Simulation summary

A C atom (in C6H14N; bonded to 3 H and C; one of 4 alike) of the adsorbed product of the step SiH3(NiPr2) → SiH3* + NiPr2* on bare InAs(110) (coverage 0.64 per nm²) was studied in r2SCAN+rVV10 (remark: the product may have lower forms), where its C-H bond distance equals 1.09 angstrom, its C–C bond length equals 1.53 angstrom and its vertical distance above the highest heavy atom of the adsorbate-free surface equals 3.0 angstrom. the reaction TiCpCl3* + SiH3* → TiCpCl2* + SiH3Cl* on Si-terminated C49-TiSi2(021) (axes a < c < b) was studied in rev-vdW-DF2 (remark: this method missed its lab check; an adsorbed state has a lower form, perhaps behind a barrier; a lower minimum lies just before the saddle; only an estimate, as no saddle converged), where its E_a relative to separately adsorbed reactants equals 1.26 eV. Within ωB97M-V/SMD//B3LYP-D4, the NH3-facilitated reaction of water with Si(SiH3)2F-SiH3 (a silicon cluster model) that breaks the Si–Si bond in aqueous solution (with 3 extra explicit water molecules and 1 M etchant, via an associative route) (remark: this method missed its lab check) is found to have a Gibbs free energy of the reactant complex relative to the separated reactants at 25 °C of 19.2 kJ mol⁻¹, a Gibbs free energy of the first transition state (Si-O bond formation and H transfer) relative to the separated reactants at 25 °C of 28.9 kJ mol⁻¹, a free-energy difference at 25 °C (first intermediate, an adduct, minus separated reactants) of 19.2 kJ mol⁻¹, a ΔG(TS2, Si–Si cleavage) vs. separated reactants at 25 °C of 45.7 kJ mol⁻¹, a relative Gibbs energy ΔG of INT2 (bond cleaved, incoming group bound to the central atom, 25 °C, separated reactants as zero) of 44.5 kJ mol⁻¹ and a Gibbs free energy of the product complex relative to the separated reactants at 25 °C of -82.3 kJ mol⁻¹. Within r²SCAN, interstitial C at the Si-terminated CoSi2(111)/Ti(0001) coincidence interface (Γ = 1/0.86 atoms/nm², 7:12 interface supercell, twisted by 10.9°, Ti lattice strained -2.2% and -2.2%) (remark: this method missed its lab check; an idealized interface, with no sites tried inside the Ti; the partner has distorted; it's nearly two separate defects in one place; the fracture surfaces are metastable; the host has moments that may be an artifact; the interface was relaxed in a higher electronic state; the conductor would break within itself first) is found to have a change in ideal work of separation per segregant atom, Rice-Wang thermodynamic model, segregant on the CoSi2 fracture surface (negative if embrittling) of 3.39 eV and a solute-induced change in the work of separation per unit area, with the solute left on the CoSi2 fracture surface of 0.63 J m⁻². A complex of phosphorus on the silicon site and fluorine on the oxygen site in hafnon (hafnium silicate) (charge -1, spin 1/2, about C1 symmetry, nucleus: Si with 4 O at 1.66 to 1.74 Å and 1 P at 2.45 Å, 2.45 Å from the atom with the most spin) was studied in r2SCAN on HSE06 geometries (remark: this charge is never the stable one; the isotropic part lacks core polarization), where its A_iso(²⁹Si) equals -36.2 MHz and its b(²⁹Si) (A∥ = a + 2b) equals -4.08 MHz. Zr on Si's site next to a vacancy of O in alpha-quartz SiO2 (space group P3221) (in its lowest form at each charge) was studied in HSE06 (remark: not checked against measurements), where its relaxation volume in charge state 0 equals 18.2 Å3, its slope of the defect formation energy versus biaxial strain in the (001) plane (tensile positive) for charge state 0 equals -67 meV/%, its minimum ∂E_form/∂ε over orientations, uniaxial tension along [100] with lateral relaxation, charge state 0 equals -66 meV/% and its maximum ∂E_form/∂ε over orientations, uniaxial tension along [100] with lateral relaxation, charge state 0 equals 3 meV/%. Within DD-r2SCAN, a complex of interstitial hydrogen and an arsenic antisite on the gallium site in zinc-blende gallium arsenide (space group F-43m) (overall spin moment 1 μB when the defect charge is 0, 0 μB when it is -1) (remark: one charge is never the lowest (negative U); such barriers missed their lab check, and real ones can be far lower) is found to have an electron capture barrier E_b (classical, CCD, initial charge state q = 0) of 0.07 eV, a non-radiative electron-capture barrier by Marcus theory, starting from charge state 0 of 0.07 eV and a ΔE_b for h⁺ capture (Marcus), initial charge state -1 of 2.26 eV. A Ga atom (in C4H10Ga; bonded to 2 C, and to 2 O of the surface) of reacted GaEt3 (split into C4H10Ga (on O) and C2H5CuO (with CuO from the slab, with no bond to the surface)) on clean (111) surface of Cu2O (surface concentration Γ = 0.81 nm⁻²) was studied in r2SCAN on r2SCAN+rVV10 geometries (remark: another termination may be more stable; the surface is metastable, as it has a lower form; includes a rearrangement of the slab; other products may be lower), where its ground-state Bader charge of Ga equals 1.44 e, its Ga Bader charge (core-hole state, incl. hole charge) equals 1.73 e and its core-hole-induced increase in the adsorbate's Bader electron count (overestimates CT) equals 0.25. Within PBEsol on HSE06 geometries, a complex of titanium on the hafnium site and lutetium on the hafnium site in baddeleyite-type hafnia (charge 0, spin 1/2, about C1 symmetry, nucleus: Ti with 7 O at 1.82 to 2.24 Å, part of the defect, 2.08 Å from the atom with the most spin) (remark: not checked against measurements) is found to have a C_Q(⁴⁷Ti) of 21.0 MHz. Within r2SCAN+rVV10, the reaction Si-C + HCl → Si-Cl + H-C of one molecule with one Si-C bond in amorphous SiOCN (hydrogen content 11 at.%, cell composition Si40O40N18C10H14) (in the reacted structure, from one site chosen for its low-lying saddle point, scissile bond 1.98 Å, target Si with a first shell of 3 O and 1 C, leaving C with 2 H and 2 Si at 101°, 102° and 140° to the scissile bond) (remark: the glass is a bond-switching model) is found to have a Si···C separation of the attacked centre and the leaving atom of 4.65 angstrom, a separation between the Si under attack and the incoming molecule's Cl of 2.02 angstrom, an interatomic distance between the reacting molecule's Cl and the migrating H of 3.07 angstrom and a leaving C–transferred H separation of 1.10 angstrom. Si-N bond scission by aqueous HF in Si(NH2)2(OH)-NHSiH3 (a model cluster for Si3N4) (with 2 extra explicit water molecules and 1 M etchant, via an associative route) was studied in r2SCAN-D4/SMD//B3LYP-D4 (remark: this method missed its lab check), where its Gibbs free energy of the reactant complex relative to the separated reactants at 25 °C equals -13.7 kJ mol⁻¹, its first transition-state free energy referenced to the reactants at infinite separation (silicon–oxygen bond formation, 25 °C) equals 9.2 kJ mol⁻¹, its free-energy difference at 25 °C (first intermediate, an adduct, minus separated reactants) equals -9.3 kJ mol⁻¹, its Gibbs free energy of the second intermediate (adduct) relative to the separated reactants at 25 °C equals -20.7 kJ mol⁻¹, its G(INT3, adduct) − G(separated reactants) at 25 °C equals -46.9 kJ mol⁻¹ and its free energy of the fourth transition state (forming the Si–F bond) with respect to the isolated reactants at 25 °C equals -7.2 kJ mol⁻¹. Within r2SCAN+rVV10, a surface Al atom (bonded to 7 Al, and to C of the adsorbate; 0.3 Å above the adsorbate-free surface's top heavy atom) beside the adsorbed product of the step RuCp2 → Ru(C5H5)* + C5H5* on bare Al(111) (coverage 0.91 per nm²) (remark: the product may have lower forms) is found to have a smallest bond length d(Al–Al) of 2.76 angstrom, a maximum Al–Al bond length of 2.97 angstrom and a distance from surface Al to the bonded C atom of the adsorbate of 2.35 angstrom.